Computed values

- ZrNb2Te6 in P-31m: rev-vdW-DF2 average volume per atom 27 Å³ per atom
- MgEr2Te4 in Fd-3m: HSE06 (remark: 4f levels left out) computed Eg (direct) 1.29 eV, computed band gap including spin-orbit coupling 0.99 eV
- ZrY2O5 in Pnma, ion: Cu, by: interstitial, directions: 1: a search for hops corrected in HSE06 (with a learned potential, which alone relaxed some or all structures) HSE06-calculated migration energy Em of Cu_i along the easiest route 2.179 eV
- InNaSi2O6 pyroxene: HSE06 computed Eg (direct) 5.74 eV, computed band gap including spin-orbit coupling 5.60 eV
- Sr16Ge7RuO32 in P1: r²SCANh average volume per atom 15 Å³ per atom
- Cu4BaAs2 in R-3m: PBEsol formation energy from the elements -0.4 eV per atom
- NbScN2 in R-3m: r²SCAN density ρ 6.32 g/cm3, cohesive energy Ec 6.74 eV per atom, density of states at the Fermi energy 0.361 per eV per atom
- NaZn2F5 in Cmcm: r²SCAN+rVV10 density ρ 4.17 g/cm3, ΔE vs. competing phases 45 meV per atom, cohesive energy Ec 3.80 eV per atom
- cubic perovskite lead zirconium oxide: HSE06 computed Eg (direct) 3.48 eV, density ρ 8.06 g/cm3, ΔE vs. competing phases 100 meV per atom; vs measured: density = 7.9826 g/cm³ (cubic perovskite, 520 K, X-ray density from lattice constant)
- SnZnSrSe4 in Ama2: HSE06 computed Eg (direct) 2.70 eV, computed band gap including spin-orbit coupling 2.58 eV; vs measured: SnZnSrSe4 (orthorhombic): band gap = 2.14 eV
- FeYSi2 in Cmcm: r²SCAN largest local moment 2.60 μB, magnetisation μ0M 0.00 T, modulus of the electron spin polarization P(EF) 0.00 %, energy of the lowest non-ferromagnetic order relative to the ferromagnetic state -7 meV per magnetic atom
- In3AlAs4 in P-43m, Pd on Al's site: the study of a defect (r²SCAN+rVV10, against HSE06's band edges) ΔHf of the defect at EF = E_VBM + Eg/2 in its most favorable growth limit 2.20 eV